Computed values

Nb4Si5Ta2 in C2/c, #15, zirconium incorporated on the tantalum sublattice (ZrTa), 1 in 8
functional: DFT (PBEsol)
substitutional energy: 0.0 eV

AgCu5 in Amm2, #38
functional: DFT (PBEsol)
calculated band gap E_g: 0.0 eV

Cd5S2Se4Zn in P31m, #157, neutral antisite sulfur on the cadmium sublattice (SCd) (next to 1 S and 3 Se), 36-atom cell, from the pure elements
functional: WC
remark: doubtful: it includes the strain energy of another functional's geometry
defect formation enthalpy ΔH_f: 3.3 eV

OSeTe in P2_1/m, #11, antimony incorporated on the selenium sublattice (SbSe), 1 in 8
functional: HSE06+D3(BJ)
remark: doubtful: it includes the strain energy of another functional's geometry
substitutional energy: 1.4 eV

Ag2FeS4Sn in Fmm2, #42, germanium incorporated on the tin sublattice (GeSn), 1 in 4
functional: DFT (PBEsol)
substitutional energy: 0.2 eV

Bi3InTe4 in I4/mmm, #139, (1 0 0) surface plane, 12.8 Å film
functional: hybrid DFT (HSE06)
E_vac − E_F: 4.1 eV

Hf3P in I-4, #82
functional: DFT (PBEsol)
density of electronic states g(E) within roughly 0.4 eV on either side of the Fermi level: 0.699 states/eV per atom
isotropic shear modulus μ (Hill approximation): 80.57 GPa
Young's modulus (Voigt–Reuss–Hill average): 204.2 GPa
C11: 250.2 GPa
C12: 108.4 GPa
C13: 81.93 GPa

S2W in Pmn2_1, #31
functional: HSE06+D3(BJ)
heat of formation: -0.8 eV atom⁻¹
lab value: S2W (P63/mmc): formation enthalpy -259.41 kJ/mol, or -0.89619 eV/atom (298 K)